Computed values

An O atom (bonded to 1 Ga and 2 Zn at 1.79 to 2.01 Å) in amorphous Ga-Zn oxide (Ga:Zn = 1:2) (defect-free, quenched sample 2) was studied in r²SCAN (remark: such values missed their lab check; a learned potential made the glass), where its ¹⁷O quadrupole coupling C_Q (eQV_zz/h) equals 4.95 MHz and its electric field gradient asymmetry parameter equals 0.66.
An O atom (bonded to 2 In and 1 Ga; 3.78 Å from the defect) at an O vacancy (charge +2; the missing O was bonded to 2 In and 1 Ga; nearest metals In at 2.2 Å, Ga at 2.7 Å, Zn at 2.7 Å, In at 2.7 Å and Zn at 3.0 Å) in amorphous In-Ga-Zn oxide (In:Ga:Zn = 2:1:1) was studied in LAK on r²SCAN geometries (remark: such values missed their lab check; a learned potential made the glass), where its ¹⁷O quadrupole coupling C_Q (eQV_zz/h) equals 5.54 MHz.
Within HSE06 on r²SCAN geometries, an O atom (bonded to 2 In and 1 Ga; 2.54 Å from the defect) at interstitial H (charge +1; as a hydroxyl; nearest metals In at 2.6 Å, In at 2.7 Å, Ga at 3.0 Å, Ga at 3.0 Å and Zn at 3.4 Å) in a-InGaZnO4 (remark: such values missed their lab check; a learned potential made the glass) is found to have a ¹⁷O quadrupole coupling C_Q (eQV_zz/h) of 4.57 MHz.
Within r²SCAN, an O atom (bonded to 1 In and 3 Zn; 3.14 Å from the defect) at interstitial H (charge +1; as a hydroxyl; nearest metals Zn at 2.3 Å, In at 2.6 Å, In at 2.8 Å, In at 2.9 Å and Zn at 3.2 Å) in amorphous In-Zn oxide (In:Zn = 1:2) (remark: such values missed their lab check; a learned potential made the glass) is found to have a ¹⁷O quadrupole coupling C_Q (eQV_zz/h) of 2.55 MHz and an electric field gradient asymmetry parameter of 0.71.